## Ag2Cu3, (101) film, about 8 Å thick, with In for the outermost Ag
vdW-DF-cx results
remark: doubtful
density of states within about 0.2 eV of the Fermi energy: 0.292 states/eV per atom

## Ca-Pd-Au compound Ca$_{2}$PdAu, (010) slab, ≈9-Å-thick layer, indices in the ordered crystal's lattice basis
HISS+SOC results
remark: doubtful
density of states within about 0.2 eV of the Fermi energy: 0.407 states/eV per atom

## V-Rh-Pd compound V$_{2}$RhPd$_{2}$ in I4/mmm, (001) slab, 9.4 Å thick film
GGA-PBEsol results
density of states within about 0.2 eV of the Fermi energy: 0.726 states/eV per atom

## Ba-Ir compound BaIr in P6$_{3}$/mmc, (11-20) slab, 7.9 Å thick film
HSE06 results
remark: doubtful
density of states within about 0.2 eV of the Fermi energy: 0.464 states/eV per atom